Crystal; Symmetry; System; Theory; Remark; Result
InGaZnO4 (R3m) with Re on 11.1% of the Zn sites (1.4×10²¹ cm⁻³); -; crystal with Ga and Zn in separate layers, periodic array of neutral dopants, at the undoped r2SCAN lattice, site symmetry 1, no spin-orbit coupling; LAK on r2SCAN geometries; "the same calculation in HSE06 missed its lab check; another form is close in energy, and other methods may prefer it"; "calculated Eg(charged) − Eg(neutral) for the undoped host with as many extra electrons in jellium 0.017 eV; increase in the optical gap ΔEg,opt (undoped host, equal electron density in jellium) 1.343 eV; optical mass of the pristine host at the same free-electron density with compensating jellium 0.465 m_e; unscreened Drude plasma energy with the dopants replaced by jellium at the same free-electron density 2.01 eV"
fluorinated bixbyite In2O3(111), with 3.4 bridging F per nm²; -; recoil ejection of F from the surface, kick along the outward normal to the F atom, which has 2 F-In bonds to the surface and is outermost, 1.78 nm² cell at 0 K; r2SCAN molecular dynamics; "not checked against measurements; the fragment may still share charge with the slab where its flight was stopped; from the kinematics of one elastic head-on hit from behind, so not a sputtering threshold"; "minimum incident He ion energy to reach the recoil threshold 8.89 eV; minimum incident Ne ion energy to reach the recoil threshold 5.12 eV; minimum incident Ar ion energy to reach the recoil threshold 5.85 eV; minimum incident Kr ion energy to reach the recoil threshold 8.48 eV; minimum incident Xe ion energy to reach the recoil threshold 11.6 eV; electron beam energy at the knock-on threshold 42.5 keV"
the reaction acac* → CH3C(CH)O* + CH3CO* on Al/Ru-terminated RuAl(110); -; acac: acetylacetonate; rev-vdW-DF2; -; "C–C separation in the transition state of the bond undergoing scission 1.81 Å; abs(ν_imag) at the TS, rigid slab 353 cm⁻¹; total net Bader charge of the adsorbed species in the TS geometry -1.68 e; zero-point energy contribution to the forward activation barrier -0.07 eV"
S on Sb's site in free-standing monolayer antimonene (buckled honeycomb); -; -; rev-vdW-DF2; not checked against measurements; "neutral formation energy from α-S and solid Sb 0.33 eV; E_f^neutral (μ_Sb from the monolayer, other species from the elements) 0.53 eV"
pristine tungsten (110) substrate; -; "C atom (bonded to 3 H and C; one of 2 alike) of intact adsorbed AlMe2(OiPr), adsorbate coverage of 0.88 per nm²"; RPBE ΔSCF on r2SCAN+rVV10 geometries; "not checked against measurements; at best metastable, as a reacted form is lower"; core-level C 1s binding-energy shift (relative to C bonded to 3 H and C in gaseous AlMe2(OiPr), after adding the adsorbate-free surface's work function) -0.76 eV
formation of SiH₃SiHSiH₃* and H* from Si₃H₈* on the Co/Si-terminated CoSi(100) slab with CH₂CHCH₂ preadsorbed at a surface density of 3.4 nm⁻²; -; 1.17 nm² surface supercell; RPBE//rev-vdW-DF2; the layer rearranges into a higher form than its reference, and a lower one may exist; "activation barrier for the back reaction starting from separately adsorbed products 0.22 eV; apparent activation barrier, referenced to the gas-phase reactant 0.79 eV"
amorphous 1:3:6 indium-gallium-zinc oxide; -; "O atom (bonded to 1 In and 3 Zn; 3.92 Å from the defect) at interstitial H (charge -1; as H on metal; nearest metals Zn at 1.6 Å, Zn at 1.9 Å, Zn at 2.7 Å, Ga at 2.9 Å and Zn at 3.3 Å)"; r2SCAN meta-GGA; "not checked against measurements; a learned potential made the glass; usually not the lowest form at this charge; includes a lasting rearrangement of the glass; without the cell's charged background, about 0.2 eV higher per unit of positive charge; with the core hole its sign may differ"; "initial-state chemical shift of the O 1s binding energy from its mean in the defect-free film -0.16 eV; O 1s BE shift (initial state only, same atom, defective minus pristine) -0.19 eV"
amorphous In-Zn-O with In:Zn = 1:5; -; "O atom (bonded to 2 In and 2 Zn; 3.13 Å from the defect) at an O vacancy holding one H (charge +1; as H on metal; the missing O was bonded to 2 In and 1 Zn; nearest metals Zn at 2.0 Å, In at 2.1 Å, In at 2.5 Å, Zn at 2.8 Å and Zn at 3.2 Å)"; r2SCAN meta-GGA; "such values missed their lab check; a learned potential made the glass"; "¹⁷O quadrupolar coupling constant C_Q 4.58 MHz; ηQ 0.59"
C; Fd-3m; Mg on C's site next to N on C's site, charge +1, spin 1, about C3v symmetry, nucleus: C with 4 C at 1.49 to 1.56 Å, 1.49 Å from the atom with the most spin, mean of 6 alike; PBEsol on HSE06 geometries; -; "isotropic ¹³C hyperfine coupling constant -4.77 MHz; axial component b of the carbon-13 hyperfine tensor (A∥ = a + 2b) 1.39 MHz; spin-up minus spin-down electron count in the atom's Voronoi cell 0.017 electrons"
hydroxylated monoclinic HfO₂(001), with 7.6 bridging OH per nm²; -; reaction O-H* + SiH(NMe2)3 → O-SiH(NMe2)2* + HNMe2 (first ligand exchange), 1.06 nm² surface cell; r2SCAN+rVV10; so low a frequency is only rough; lower bound on the imaginary frequency of the transition state 76 cm⁻¹
a-In-Si-Zn-O (In:Si:Zn = 3:1:2) containing an H_i defect; -; simulation cell of 145 atoms, sample ID 4, Fermi level at the conduction band bottom, energies vs. ½H₂; r2SCAN meta-GGA; "a learned potential made the glass; not checked against measurements"; "min. E_f over sites (charge state +1) -1.07 eV; energy of formation at the most favourable site (charge -1, only the hydride included at -1) 0.59 eV"
a free-standing (010) film of 6 cation layers cut from monoclinic (P21/c) Hf0.5Zr0.5O2; -; Hf and Zr in alternate planes, at +3% biaxial strain, bare; r2SCAN+rVV10; not checked against measurements; "avg. bond length (cation layer no. 1 from the surface, top/bottom avg.) 2.111 Å; avg. bond length (cation layer no. 2 from the surface, top/bottom avg.) 2.160 Å; avg. bond length (cation layer no. 3 from the surface, top/bottom avg.) 2.147 Å"
amorphous Ga-Zn-O with Ga:Zn = 5:1; -; "Zn atom (bonded to 6 O; to 5 O without the defect; 3.52 Å from the defect) at interstitial H (charge -1; as a hydroxyl; nearest metals Ga at 2.3 Å, Ga at 2.6 Å, Ga at 2.7 Å, Zn at 3.0 Å and Ga at 3.2 Å)"; r2SCAN meta-GGA; "such values missed their lab check; a learned potential made the glass; metals trap two of the electrons; includes a lasting rearrangement of the glass"; "QCC C_Q for Zn-67 -32.0 MHz; ηQ 0.11"
the aqueous conversion of [Pt(SO4)2(H2O)2]²⁻ (square planar, singlet, ligand bound by 2 sulfuryl O) to [Pt(SO4)2]²⁻ (square planar, singlet, ligand bound by 4 sulfuryl O); -; "balanced by liquid water; ligand, in any protonation state: sulfate"; r2SCAN-D4/SMD//B3LYP-D4 with no outer waters; not checked against measurements; ΔG⦵ at 25 °C 9.9 kJ/mol
gaseous CrOCl4; -; name: tetrachlorooxochromium; r2SCAN-D4//ωB97X-D3(BJ); not checked against measurements; vertical ionization energy 10.36 eV
HF-mediated In–N bond scission in the InN model cluster InCl₂(H₂O)-NHIn(OH)₂(H₂O) in water; -; 3 additional explicit water molecules, 1 M etchant, pathway in which the metal first binds the incoming group; ωB97M-V/SMD//B3LYP-D4; "this method missed its lab check; the change with temperature is unreliable; the metal has fewer neighbors than in many solids, so may react far more easily than its film; the metal may hold too few waters; ωB97M-V's barriers on metals are below measured ones; forms with a further bridge, which can be much lower, were left out"; "Gibbs energy of activation at 80 °C taken as the largest increase from the reactants or any preceding minimum 55.7 kJ/mol; log10 of the Eyring rate constant per bond (s⁻¹) at 80 °C and 1 M etchant 4.6"
ZrSiO₄; I4₁/amd, No. 141; P-F pair (P_Si–F_O), most stable geometry for each charge state; r2SCAN meta-GGA; "the pair may not be bound; not checked against measurements"; "relaxation volume in charge state +2 with the Fermi level at the valence band maximum 1.4 Å^3; defect relaxation volume in charge state +2 at EF = E_CBM 10.2 Å^3; rate of change of the formation energy with equibiaxial tensile strain in (001), charge +2, Fermi level at the top of the valence band -45 meV/%; dE_f/dε for uniaxial stress ∥ [100] (ε > 0 in tension, q = +2, EF = E_VBM, min. over orientations) -46 meV/%; max. dE_f/dε over orientations (uniaxial stress ∥ [100], tensile ε > 0, q = +2, EF = E_VBM) 3 meV/%"
MgO; -; Ga-B pair (Ga_Mg–B_Mg), most stable geometry for each charge state; r2SCAN meta-GGA; not checked against measurements; "relaxation volume in charge state +2 with the Fermi level at the valence band maximum 2.9 Å^3; defect relaxation volume in charge state +2 at EF = E_CBM 22.5 Å^3; lower bound over defect orientations of the formation energy change per unit tensile biaxial strain in the (001) plane, charge +2, Fermi level at VBM -48 meV/%; (dE_f/dε_∥)_max over orientations, (001) biaxial strain, tension positive, q = +2, EF = E_VBM -30 meV/%; dE_f/dε for uniaxial stress ∥ [110] (ε > 0 in tension, q = +2, EF = E_VBM, min. over orientations) -44 meV/%; max. dE_f/dε over orientations (uniaxial stress ∥ [110], tensile ε > 0, q = +2, EF = E_VBM) 15 meV/%"
α-cristobalite SiO₂(101) slab bearing 4.9 single silanols (≡Si-OH) per square nanometer of surface; -; gain peak (mostly the antisymmetric C-H stretch of CH3 bonded to N) in the infrared difference spectrum (after less before, reacting groups only, field normal to the surface, 20 cm-1 line width) of the step O-SiMe3* + SiH(NMe2)3 → O-SiH(NMe2)2* + SiMe3(NMe2) (earlier: SiMe3(NMe2) binds at O-H and loses NMe2 as HNMe2), 1.6 nm² supercell; r2SCAN+rVV10; "such values missed their lab check in r2SCAN+rVV10; the product may have lower forms"; harmonic normal-mode frequency 3004 cm⁻¹
Co substitution for Ni at the (111) TB in MnP-type NiSi; -; solute swapped for a Ni atom 1.6 Å from the plane of the boundary, one per 1.14 nm² of boundary area; r2SCAN meta-GGA; not checked against measurements; segregation energy relative to a substitutional site in bulk NiSi (negative = favorable segregation) 0.41 eV
sapphire (Al₂O₃); -; H-Ga pair (Hᵢ–Ga_Al), total magnetic moment 1 μB for q = 0 and 0 μB for q = -1; r2SCAN meta-GGA; "one charge is never the lowest (negative U); such values missed their lab check"; "luminescence band width at 0 K for capture of an electron by the defect with charge 0 0.79 eV; emission FWHM at 0 K for hole capture in charge state -1 0.73 eV"
aqueous cleavage of the Si-O bond of Si(CH3)2-O in the ring Si(CH3)2O(SiH2O) (a cluster model of a low-k organosilicate) by water (helped by H3PO4); -; associative attack at 1 molar etchant, with 3 more water molecules included explicitly; r2SCAN-D4/SMD//B3LYP-D4; "this method missed its lab check; in ωB97M-V/SMD it lies below a neighboring minimum, so is no barrier from that side"; activation free energy from the separated reactants to the first transition state (Si–O bond formation) at 25 °C 32.8 kJ/mol
amorphous 1:1:4 indium-gallium-zinc oxide; -; "Ga atom (neighbours O at 1.89, 1.90, 1.94, 1.98 and 2.08 Å; nearest metal Zn at 3.20 Å; 2.57 Å from the defect) at interstitial H (charge +1; as a hydroxyl; nearest metals Zn at 2.3 Å, Ga at 2.4 Å, Zn at 2.5 Å, Ga at 2.6 Å and Zn at 3.1 Å)"; r2SCAN meta-GGA; "such values missed their lab check; a learned potential made the glass; includes a lasting rearrangement of the glass; the sign means little, as η is near 1"; "nuclear quadrupole coupling constant C_Q of ⁷¹Ga -7.6 MHz; ηQ 0.93"
the gas-phase protolysis MoCl5 + HBr → MoBrCl4 + HCl; -; -; CCSD(T)//ωB97X-D3(BJ); the same calculation in ωB97M-V missed its lab check on transition metals' reaction enthalpies; ΔHr(T = 298 K) -10.7 kJ/mol